Computed values

Within r²SCAN, the Mössbauer hyperfine parameters of 193Ir in Ba-Ir compound BaIr (P63/mmc) is found to have a QS(Ir) of 2.01 mm/s, an electric field gradient Vzz at Ir of 13.1 ×10²¹ V/m² and an asymmetry parameter η of the Ir EFG tensor of 0.00.
Within r²SCAN with HSE06 band edges, a Ga-on-Nb antisite (Ga_{Nb}) in barium gallium niobium oxide Ba2GaNbO6 (Fm-3m) is found to have a (-1/-2) CTL above the VBM of 1.13 eV and a (-1/-2) CTL below the CBM of 3.68 eV.
Within r²SCAN, the lithium chromium titanium selenide Li2CrTiSe4 (P2/m) is found to have a Ti quadrupolar coupling constant CQ (absolute value) of 24.3 MHz and a highest Ti NQR frequency of 5.19 MHz.
Within r²SCAN, the Ag-Au-Sn compound Ag3Au2Sn (Fddd) is found to have an electric field gradient Vzz at Au of 3.77 ×10²¹ V/m², an asymmetry parameter η of the Au EFG tensor of 0.73, an Au quadrupolar coupling constant CQ (absolute value) of 49.9 MHz and a highest Au NQR frequency of 27.1 MHz.
P-type carriers in S1 Sb1 (P-3m1) was studied in r²SCAN with spin–orbit coupling (remark: The undoped crystal's own electrons and holes change the coefficient by 10 μV/K or more up to 10²⁰ per cm³ at 300 K, up to 10²⁰ at 600 K and up to 10²⁰ at 900 K, and the second set's often at heavier doping and lower temperature too. Those values, of which some even have their sign reversed, hang on the gap, and on giving electrons and holes the same relaxation time. r2SCAN usually makes a gap too narrow. HSE06 gives these bands a gap of 0.05 eV), where its (S²σ/τ)_max at T = 300 K equals 2.4 ×10¹⁰ W/(m K² s), its (S²σ/τ)_max at T = 600 K equals 4.6 ×10¹⁰ W/(m K² s) and its (S²σ/τ)_max at T = 900 K equals 6.8 ×10¹⁰ W/(m K² s).
Within HSE, a Si–vacancy defect pair (Si_{Al}–V_{O}) in θ-Al2O3 (C2/m) is found to have a metastable (+2/+1) CTL above the VBM of 1.90 eV, a metastable (+2/+1) CTL below the CBM of 4.67 eV, a metastable (-2/-3) CTL above the VBM of 6.21 eV and a metastable (-2/-3) CTL below the CBM of 0.37 eV.
Within r²SCAN, the calcium plutonium zirconium nitride Ca3Pu2ZrN6 (C2/m) is found to have a plutonium 6d occupation number per atom of 1.7, a mean energy of the filled plutonium 6d states measured from the valence band edge of -3.18 eV, a plutonium 5f occupation number per atom of 4.9, a mean energy of the filled plutonium 5f states measured from the valence band edge of -1.29 eV, a zirconium 4d occupation number per atom of 2.1 and a mean energy of the filled zirconium 4d states measured from the valence band edge of -3.07 eV.
Mg on Tm's site in Ba2TmNbO6 (Fm-3m) (in the growth that favours it most) was studied in r²SCAN with HSE06 band edges (remark: further charges may be stable), where its defect formation energy E^f for a mid-gap Fermi level equals -0.32 eV.